[PBEsol] Na2HgF4 [C2/m]: conduction-band effective mass = 0.70 m_e
[PBEsol+DMFT] MnFe4Al3 [P4/mmm], Cd_Al defect (8-fold site), 1 in 12: largest screened d-shell local moment in the paramagnetic phase = 1.579 μ_B, largest unscreened (instantaneous) d-shell local moment = 2.436 μ_B
[HSE06] Rb2LiVS4 (010) [Fddd], 9.8 Å film: ionization energy = 5.6 eV
[PBEsol] TaNb14Rh [P4/mmm], V_Nb× defect (site 1 of 5), 32-atom cell, from the pure elements: formation enthalpy = 3.4 eV
[vdW-DF3-opt2] Nb4W3C3N4 [P3m1]: mean density of states in a window of roughly ±0.4 eV centred on E_F = 0.196 states/eV per atom
[HSE06] Ca2SnSe4 (010) [Pbam], 17.5 Å film: theoretical bandgap energy = 1.2 eV
[HSE06] Zn2GeTe4 (101) [I-42m], 10.6 Å film: electron affinity χ = 3.9 eV
[vdW-DF] ordered In0.875Ga0.125Se [R3m], nanosheet, 2 layers: ionization energy = 5.7 eV
[HSE06] K2YBiS4 [P2/m], Y_i× defect, 32-atom cell: theoretical max. energy gap near E_F = 1.198 eV, theoretical gap between the highest occupied and lowest unoccupied levels = 1.052 eV, net spin magnetisation per cell = 1 μ_B, highest spin magnetic moment among all atomic sites = 0.309 μ_B
[optB86b-vdW] Ba5Ta4O15 [P-3m1], Hf_Ta defect (3-fold site), 1 in 4: net spin magnetisation per cell = 1.001 μ_B, highest spin magnetic moment among all atomic sites = 0.250 μ_B
[r2SCAN+SOC] La2Au2Ga [P4/mbm], Y_La defect, 1 in 12: mean density of states in a window of roughly ±0.4 eV centred on E_F = 0.644 states/eV per atom
[PBEsol] pyrochlore calcium pyrotantalate, C_O defect (next to 4 Ca), 1 in 28: energy of substitution = 9.4 eV